First-principles data

r2SCAN+rVV10 run on CaZr2TeO8 (#65) finished: ΔE_f = -2.85 eV per atom
DFT (PBEsol) run on CuSc4AlTe8 (#111) finished: ΔE_f = -0.67 eV per atom
hybrid DFT (HSE06) run on CoNi2 (#139) (remark: doubtful: it includes the strain energy of another functional's geometry) finished: ΔE_f = -0.08 eV per atom
DFT (r2SCAN) run on Mg2Zn2S3Te (#160) finished: ΔE_f = -1.09 eV per atom